Simulation summary

The reaction PH3(g) → PH2* + H* (dissociative adsorption) at two neighbouring top atoms (bare C and bare C) on otherwise hydrogen-covered 4H-SiC(000-1) (periodic surface cell, 0.98 nm²) was studied in r²SCAN+rVV10, where its Bader charge of the reacting P atom at the transition state equals 2.24 e and its Bader charge of the reacting H atom at the transition state equals -0.10 e.